1. Ta4WC5 (No. 87): PET-OMAD-S (machine-learned potential) isotropic shear modulus μ (Hill approximation) 148.3 GPa, E_VRH 385.1 GPa, elastic tensor component C11 603.2 GPa, elastic tensor component C12 204.3 GPa, elastic tensor component C13 144.5 GPa, elastic tensor component C33 666.4 GPa
2. Cd2TiSnO6 (R3): BLYP isotropic shear modulus μ (Hill approximation) 42.82 GPa, E_VRH 115.8 GPa, highest phonon frequency at q = 0 for the cell used in the calculation 611.3 cm-1, formation energy referenced to the R-3 phases of CdSnO3 and CdTiO3 27.88 meV/atom, Hill-averaged Poisson ratio 0.352, isotropic aggregate V_P 5.568 km s⁻¹
3. Na4Ag4SeSTe2 (No. 107): PET-MAD-S 1.6 (machine-learned potential) isotropic shear modulus μ (Hill approximation) 15.28 GPa, E_VRH 40.14 GPa, highest phonon frequency at q = 0 for the cell used in the calculation 195.9 cm-1, formation energy referenced to the P4mm phases of Na2Ag2SeTe and Na2Ag2STe 0.179 meV/atom, Hill-averaged Poisson ratio 0.314, isotropic aggregate V_P 3.260 km s⁻¹
4. TiPdSi2 (No. 11): PET-MAD-S 1.6 (machine-learned potential) isotropic shear modulus μ (Hill approximation) 31.89 GPa, E_VRH 88.10 GPa, Hill-averaged Poisson ratio 0.382, isotropic aggregate V_P 5.334 km s⁻¹, polycrystalline transverse sound velocity 2.334 km s⁻¹, Debye temperature from elastic wave velocities 318.7 K
5. NaLiTa2O6 (No. 146): MACE-MPA-0 (machine-learned potential) isotropic shear modulus μ (Hill approximation) 70.68 GPa, E_VRH 172.7 GPa, elastic tensor component C11 200.6 GPa, elastic tensor component C12 40.99 GPa, elastic tensor component C13 60.74 GPa, elastic tensor component C33 206.3 GPa
6. In4Al2P3Sb3 (No. 8): PBE isotropic shear modulus μ (Hill approximation) 24.60 GPa, E_VRH 63.24 GPa, Hill-averaged Poisson ratio 0.285, Vickers hardness predicted by an empirical model 3.715 GPa
7. zincblende SiGe: r2SCAN isotropic shear modulus μ (Hill approximation) 63.86 GPa, E_VRH 153.0 GPa, elastic tensor component C11 148.8 GPa, elastic tensor component C12 52.04 GPa, elastic tensor component C44 76.88 GPa, Hill-averaged Poisson ratio 0.198
8. Al4CoRu3 (No. 229): PET-MAD-S 1.6 (machine-learned potential) isotropic shear modulus μ (Hill approximation) 121.4 GPa, E_VRH 304.1 GPa, formation energy referenced to the Pm-3m phases of AlRu and AlCo -12.87 meV/atom, Hill-averaged Poisson ratio 0.253, isotropic aggregate V_P 6.951 km s⁻¹, polycrystalline transverse sound velocity 3.998 km s⁻¹
9. Bi2As2SeTe5 (No. 10): PET-OMAD-S+D3(BJ) (machine-learned potential) isotropic shear modulus μ (Hill approximation) 21.26 GPa, E_VRH 55.34 GPa, highest phonon frequency at q = 0 for the cell used in the calculation 176.9 cm-1, Hill-averaged Poisson ratio 0.302
10. Ac (Fm-3m): PET-OMat-S (machine-learned potential) isotropic shear modulus μ (Hill approximation) 6.08 GPa, E_VRH 16.64 GPa, elastic tensor component C11 22.43 GPa, elastic tensor component C12 20.47 GPa, elastic tensor component C44 15.87 GPa, Hill-averaged Poisson ratio 0.369
11. ScAlSe3 (P3m1): MACE-MPA-0+D3(BJ) (machine-learned potential) isotropic shear modulus μ (Hill approximation) 23.00 GPa, E_VRH 58.10 GPa, elastic tensor component C11 93.39 GPa, elastic tensor component C12 29.53 GPa, elastic tensor component C13 17.95 GPa, elastic tensor component C33 61.27 GPa
12. Fe3NiSb3As5 (No. 6): PET-OMat-S (machine-learned potential) isotropic shear modulus μ (Hill approximation) 55.35 GPa, E_VRH 139.9 GPa, highest phonon frequency at q = 0 for the cell used in the calculation 306.9 cm-1, formation energy referenced to the P2/m phases of Fe3NiSb8 and Fe3NiAs8 47.18 meV/atom, Hill-averaged Poisson ratio 0.264, isotropic aggregate V_P 4.758 km s⁻¹
13. Sb6STe8 (No. 12): PET-OMat-S+D3(BJ) (machine-learned potential) isotropic shear modulus μ (Hill approximation) 15.12 GPa, E_VRH 37.90 GPa, Hill-averaged Poisson ratio 0.253
14. ZrCo6Si5Ge (No. 183): PET-OMat-S (machine-learned potential) isotropic shear modulus μ (Hill approximation) 120.7 GPa, E_VRH 299.9 GPa, highest phonon frequency at q = 0 for the cell used in the calculation 469.6 cm-1, formation energy referenced to the P6/mmm phases of ZrCo6Ge6 and ZrCo6Si6 -7.604 meV/atom, Hill-averaged Poisson ratio 0.243, isotropic aggregate V_P 7.193 km s⁻¹
15. BaCaAl2Ga6 (No. 21): MACE-MPA-0 (machine-learned potential) isotropic shear modulus μ (Hill approximation) 21.74 GPa, E_VRH 55.88 GPa, highest phonon frequency at q = 0 for the cell used in the calculation 233.4 cm-1, formation energy referenced to the Cmmm phases of BaCaAl8 and BaCaGa8 -14.64 meV/atom
16. Cu3Ir (No. 221): PET-OMat-S (machine-learned potential) isotropic shear modulus μ (Hill approximation) 51.84 GPa, E_VRH 141.9 GPa, highest phonon frequency at q = 0 for the cell used in the calculation 231.5 cm-1, ΔH_mix from the Fm-3m end members Ir and Cu 113.3 meV/atom, Hill-averaged Poisson ratio 0.369, isotropic aggregate V_P 4.446 km s⁻¹